NaUS3 in P21/m by r²SCAN+rVV10 shifted to the HSE06 gap => theoretical excess of the optical onset over the energy gap 0.39 eV, direct absorption onset at α = 10 μm⁻¹ 2.96 eV, absorption coefficient at 589 nm from direct transitions 0.00 per μm, ideal solar cell efficiency for a 0.5 μm thick absorber with direct absorption only 12.7 %
AlCu₂BSe₄ in I4̄, no. 82 by r²SCAN shifted to the HSE06 gap => theoretical excess of the optical onset over the energy gap 0.15 eV, direct absorption onset at α = 10 μm⁻¹ 3.37 eV, absorption coefficient at 589 nm from direct transitions 0.00 per μm, ideal solar cell efficiency for a 0.5 μm thick absorber with direct absorption only 7.5 %
VLiCs₂S₄ in Fddd, no. 70 by r²SCAN+rVV10 shifted to the HSE06 gap => theoretical excess of the optical onset over the energy gap 0.21 eV, direct absorption onset at α = 10 μm⁻¹ 3.09 eV, absorption coefficient at 589 nm from direct transitions 0.00 per μm, ideal solar cell efficiency for a 0.5 μm thick absorber with direct absorption only 7.3 %
Cu₂K₃Cl₉ in P3̄m1, no. 164 by r²SCAN shifted to the HSE06 gap => theoretical excess of the optical onset over the energy gap 0.16 eV, direct absorption onset at α = 10 μm⁻¹ 1.63 eV, absorption coefficient at 589 nm from direct transitions 60 per μm, ideal solar cell efficiency for a 0.5 μm thick absorber with direct absorption only 27.9 %
alpha-SnSe in Pnma by r²SCAN+rVV10 shifted to the HSE06 gap => theoretical excess of the optical onset over the energy gap 0.37 eV, direct absorption onset at α = 10 μm⁻¹ 1.81 eV, absorption coefficient at 589 nm from direct transitions 32 per μm, ideal solar cell efficiency for a 0.5 μm thick absorber with direct absorption only 22.8 %
FrPu2Cl6 in C2/m by r²SCAN+rVV10 shifted to the HSE06 gap => theoretical excess of the optical onset over the energy gap 0.01 eV, direct absorption onset at α = 10 μm⁻¹ 0.64 eV, absorption coefficient at 589 nm from direct transitions 0.76 per μm
PdO₂F₂ in P1̄, no. 2 by r²SCAN+rVV10 shifted to the HSE06 gap => theoretical excess of the optical onset over the energy gap 0.05 eV, direct absorption onset at α = 10 μm⁻¹ 2.26 eV, absorption coefficient at 589 nm from direct transitions 0.00 per μm, ideal solar cell efficiency for a 0.5 μm thick absorber with direct absorption only 17.9 %
PrZn3P3 in P63/mmc by r²SCAN shifted to the HSE06 gap (remark: 4f levels left out) => theoretical excess of the optical onset over the energy gap 1.34 eV, direct absorption onset at α = 10 μm⁻¹ 2.02 eV, absorption coefficient at 589 nm from direct transitions 14 per μm, ideal solar cell efficiency for a 0.5 μm thick absorber with direct absorption only 3.2 %